Calculated properties

Q: What does r2SCAN meta-GGA give for V2GaN MAX phase (remark: With all its spins parallel, the crystal lies 10 meV per spin above this order in r2SCAN, which is far less than in the model. So its spins don't follow the model, and none of these values can be relied on)?
A: The mean spins with what they induce (V) is 0.94 μB.

Task: estimate the r²SCAN+rVV10 result for C18H14MnN8O4 (P-1).
Answer: mean spins with what they induce (Mn) 5 μB